Computed values

P2(ads) on Al3Ti(110) with Al termination; rev-vdW-DF2; total net Bader charge summed over the adsorbate atoms: -2.44 e; ΔΦ upon adsorption (1 adsorbate per 1.4 nm²): 0.11 eV; highest adsorbate normal-mode frequency (harmonic approximation): 391 1/cm
TiBr2 adsorbate on the silicon-terminated (111) face of TiSi2 in the C54 structure; rev-vdW-DF2; total net Bader charge summed over the adsorbate atoms: 0.23 e; ΔΦ upon adsorption (1 adsorbate per 1.36 nm²): 0.38 eV; highest adsorbate normal-mode frequency (harmonic approximation): 313 1/cm
SiF4 adsorbed on β-Si3N4(0001) with 6.0 F and 6.0 NH per nm², coverage 0.67 per nm², intact; r²SCAN+rVV10; q_ads (Bader, net): 0.00 e; vacuum-level change caused by the adsorbate: -0.05 eV
atomic O adsorbed on Pt(111), with a quarter layer of O in fcc hollows (2×2), coverage 0.94 per nm²; r²SCAN+rVV10; q_ads (Bader, net): -0.74 e; adsorbate-induced work function change: 0.07 eV; magnitude of the net Hirshfeld spin moment on the adsorbate: 0.00 μB
cyclo[CH(SiH)CHCHCHCH] adsorbed on Si-terminated TiSi(210) (axes b < c < a); rev-vdW-DF2; total net Bader charge summed over the adsorbate atoms: -0.42 e; ΔΦ upon adsorption (1 adsorbate per 0.97 nm²): -0.45 eV; highest adsorbate normal-mode frequency (harmonic approximation): 3128 1/cm
SiClI/δ-Ni2Si(100) (Ni-terminated, axes b < a < c); rev-vdW-DF2 (remark: an adsorbate has partly split); total net Bader charge summed over the adsorbate atoms: 0.18 e; ΔΦ upon adsorption (1 adsorbate per 1.05 nm²): 0.14 eV; highest adsorbate normal-mode frequency (harmonic approximation): 517 1/cm
atomic Cu adsorbed on Al-terminated θ-CuAl2(001); rev-vdW-DF2 (remark: the surface itself rearranges); total net Bader charge summed over the adsorbate atoms: -1.17 e; ΔΦ upon adsorption (1 adsorbate per 1.46 nm²): 0.07 eV; highest adsorbate normal-mode frequency (harmonic approximation): 201 1/cm
EtI adsorbed on bare TiN(100), coverage 0.86 per nm², intact; r²SCAN+rVV10; q_ads (Bader, net): -0.03 e; adsorbate-induced work function change: -0.28 eV
AlMe2(OiPr) adsorbed on bare MgO(100), coverage 0.71 per nm², intact; r²SCAN+rVV10; q_ads (Bader, net): -0.08 e; vacuum-level change caused by the adsorbate: 0.24 eV
CCHC(ads) on Ru(0001); rev-vdW-DF2; total net Bader charge summed over the adsorbate atoms: -0.97 e; ΔΦ upon adsorption (1 adsorbate per 1.02 nm²): -0.13 eV; highest adsorbate normal-mode frequency (harmonic approximation): 3030 1/cm
H2O2 adsorbed on amorphous SiO2 with 4.1 Si-CH3 per nm², coverage 0.69 per nm², intact; r²SCAN+rVV10 (remark: one small patch, and a learned potential made the glass; at best metastable, as a reacted form is lower in r2SCAN+rVV10); q_ads (Bader, net): -0.03 e; vacuum-level change caused by the adsorbate: 0.20 eV
adsorbed CHOH on the Si-terminated (011) facet of PtSi (axes chosen so that b < a < c); rev-vdW-DF2; total net Bader charge summed over the adsorbate atoms: -0.50 e; ΔΦ upon adsorption (1 adsorbate per 1.58 nm²): -0.14 eV; highest adsorbate normal-mode frequency (harmonic approximation): 3281 1/cm
Ni(tmeda) adsorbed on Al/Ni-terminated NiAl(110), tmeda: tetramethylethylenediamine; rev-vdW-DF2; total net Bader charge summed over the adsorbate atoms: -0.06 e; ΔΦ upon adsorption (1 adsorbate per 0.94 nm²): -1.99 eV; highest adsorbate normal-mode frequency (harmonic approximation): 3032 1/cm
CH2CHCH adsorbed on Mo(110); rev-vdW-DF2; total net Bader charge summed over the adsorbate atoms: -1.08 e; ΔΦ upon adsorption (1 adsorbate per 1.12 nm²): -0.36 eV; highest adsorbate normal-mode frequency (harmonic approximation): 3039 1/cm
Ta(CH3)2(NH2)Cl2 adsorbed on the N termination of epsilon-TaN(10-11); rev-vdW-DF2 (remark: some starts fell apart, so it may be short-lived); total net Bader charge summed over the adsorbate atoms: -0.77 e; ΔΦ upon adsorption (1 adsorbate per 1.12 nm²): 0.47 eV; highest adsorbate normal-mode frequency (harmonic approximation): 3432 1/cm
SiMe3(OEt) adsorbed on amorphous Si2N2O with 1.7 NH2, 3.4 OH and 3.4 NH per nm², coverage 0.85 per nm², intact; r²SCAN+rVV10 (remark: one small patch, and a learned potential made the glass; the surface is metastable, as it has a lower form); q_ads (Bader, net): 0.02 e; vacuum-level change caused by the adsorbate: -0.52 eV
CCN(ads) on Rh(111); rev-vdW-DF2; total net Bader charge summed over the adsorbate atoms: -0.45 e; ΔΦ upon adsorption (1 adsorbate per 1.01 nm²): 0.83 eV; highest adsorbate normal-mode frequency (harmonic approximation): 2143 1/cm
SiMe3Cl adsorbed on bare wurtzite ZnO(10-10), coverage 0.75 per nm², intact; r²SCAN+rVV10 (remark: at best metastable, as a reacted form is lower in r2SCAN+rVV10); q_ads (Bader, net): 0.08 e; vacuum-level change caused by the adsorbate: -0.86 eV
atomic Cl adsorbed on Ni/Si-terminated NiSi(111) precovered with 1.9 (Cp) per nm², 1.54 nm² cell; rev-vdW-DF2; total net Bader charge summed over the adsorbate atoms: -0.76 e; change in work function due to adsorption: 0.15 eV; highest adsorbate normal-mode frequency (harmonic approximation): 290 1/cm
MeCp adsorbed on Ir(111) precovered with 5.6 CO per nm², 1.61 nm² cell; rev-vdW-DF2; total net Bader charge summed over the adsorbate atoms: 0.00 e; change in work function due to adsorption: -0.51 eV; highest adsorbate normal-mode frequency (harmonic approximation): 3108 1/cm
CH2CHCH2 adsorbed on Co/Si-terminated CoSi(100) precovered with 12.8 Si per nm², 1.17 nm² cell; rev-vdW-DF2 (remark: the surface itself rearranges); total net Bader charge summed over the adsorbate atoms: -1.80 e; change in work function due to adsorption: -0.24 eV; highest adsorbate normal-mode frequency (harmonic approximation): 2967 1/cm
In(acac)3 adsorbed on bare β-Ga2O3(010), coverage 0.49 per nm², intact; r²SCAN+rVV10 (remark: partly dissociated, with a bond stretched by over 18%; the surface is metastable, as it has a lower form); q_ads (Bader, net): 0.08 e; vacuum-level change caused by the adsorbate: -1.42 eV
Al(CH3)Cl(ads) on RuAl(100) with Al termination; rev-vdW-DF2; total net Bader charge summed over the adsorbate atoms: 0.30 e; ΔΦ upon adsorption (1 adsorbate per 1.07 nm²): 0.28 eV; highest adsorbate normal-mode frequency (harmonic approximation): 2999 1/cm
As(NMe2)3 adsorbed on hydroxylated α-Al2O3(0001), with 15.3 bridging OH per nm², coverage 0.73 per nm², intact; r²SCAN+rVV10; q_ads (Bader, net): 0.00 e; vacuum-level change caused by the adsorbate: 0.08 eV
SiH3Cl on the bare (101) surface of anatase TiO2, coverage 0.86 per nm², intact; r²SCAN+rVV10 (remark: at best metastable, as a reacted form is lower in r2SCAN+rVV10); q_ads (Bader, net): 0.04 e; vacuum-level change caused by the adsorbate: -0.43 eV
B2 on Si-terminated tetragonal WSi2(112); rev-vdW-DF2; total net Bader charge summed over the adsorbate atoms: -1.76 e; ΔΦ upon adsorption (1 adsorbate per 1.24 nm²): 0.20 eV; highest adsorbate normal-mode frequency (harmonic approximation): 1134 1/cm
octafluorocyclobutane adsorbed on a free monolayer of MoS2, coverage 0.72 per nm², intact; r²SCAN+rVV10; q_ads (Bader, net): -0.03 e; vacuum-level change caused by the adsorbate: -0.03 eV
MeOH adsorbed on bare rutile SnO2(110), coverage 0.78 per nm², intact; r²SCAN+rVV10; q_ads (Bader, net): 0.05 e; vacuum-level change caused by the adsorbate: -0.52 eV
SiH3(NMe2) adsorbed on hydroxylated monoclinic HfO2(-111), with 2.3 terminal OH and 2.3 bridging OH per nm², coverage 0.76 per nm², intact; r²SCAN+rVV10; q_ads (Bader, net): 0.28 e; vacuum-level change caused by the adsorbate: -0.19 eV
Cp adsorbed on Si-terminated NbSi2(10-12); rev-vdW-DF2; total net Bader charge summed over the adsorbate atoms: -0.65 e; ΔΦ upon adsorption (1 adsorbate per 1.53 nm²): -0.43 eV; highest adsorbate normal-mode frequency (harmonic approximation): 3132 1/cm
CH2NH2 on the γ-TiAl(110) surface terminated by Al; rev-vdW-DF2; total net Bader charge summed over the adsorbate atoms: -0.81 e; ΔΦ upon adsorption (1 adsorbate per 1.37 nm²): -0.46 eV; highest adsorbate normal-mode frequency (harmonic approximation): 3364 1/cm
atomic O adsorbate/RhAl(110) (mixed Al/Rh termination); rev-vdW-DF2; total net Bader charge summed over the adsorbate atoms: -1.48 e; ΔΦ upon adsorption (1 adsorbate per 1.01 nm²): 0.04 eV; highest adsorbate normal-mode frequency (harmonic approximation): 520 1/cm